formula, symmetry, system, theory, result
dicalcium cuprate, Immm, "Sn atom occupying a Ca lattice site (SnCa), sublattice concentration 1/10", r2SCAN+SOC, electronic density of states near the Fermi level (within about 0.4 eV) 0.149 states/eV per atom
AgHf₃Mn₂(110) surface, P4/mmm, 8.8-Å-thick slab, WC, electronic density of states near the Fermi level (within about 0.2 eV) 1.022 states/eV per atom; spin polarisation in the vicinity of the Fermi level -41.24 %; largest single-site spin moment (m_max) 1.837 Bohr magnetons
C₂HfTa₂(010) surface, Immm, 6.5-Å-thick slab, vdW-DF3-opt1, vacuum work function 3.94 eV
CaCoGe₂Ni(100) surface, I4̄m2, 4.0-Å-thick slab, DFT (PBEsol), electronic density of states near the Fermi level (within about 0.2 eV) 0.679 states/eV per atom; largest single-site spin moment (m_max) 0.000 Bohr magnetons
Fe₅MnNi₄(110) surface, P4mm, 5.2-Å-thick slab, HSE06 hybrid DFT, net magnetization 2.27 Bohr magnetons per atom
NSSc₄(010) surface, C2/m, 10.0-Å-thick slab, DFT-LDA, electronic density of states near the Fermi level (within about 0.2 eV) 1.056 states/eV per atom
NbSe₃TeW, P3m1, "Br atom occupying a Te lattice site (BrTe) (site 2 of 2), sublattice concentration 1/6", rVV10, substitutional energy -0.23 eV
Co₃Fe₃NiPt, C2/m, -, MACE-MPA-0 (machine-learned potential), formation energy -0.04 eV per atom